Computed values

Q: What does r2SCAN meta-GGA give for Sr2SnN2 (space group Cmce) (at 600 K) (remark: metallic, and in good metals electrons carry most of the heat; the lattice part leaves out scattering by electrons, so may be too high)?
A: The phonon thermal conductivity is 1.9 W/(m·K), the isotopically pure lattice thermal conductivity is 1.9 W/(m·K), the κ_lat (grain size 100 nm) is 1.5 W/(m·K), the lattice component of thermal diffusivity is 0.95 mm²/s, the C_V/V is 1.98 MJ/(m³ K) and the heat-capacity-weighted anharmonic linewidth-to-frequency ratio in percent is 4.5.

Task: estimate the r2SCAN+U result for BaNi₂(AsO₄)₂ (space group R3̄, no. 148) (at 600 K).
Answer: median mean free path Λ of thermal energy carriers 7.4 nm, thermal-conductivity-weighted median phonon group velocity 2.6 km s⁻¹ and median lifetime of heat-carrying phonons 3.1 ps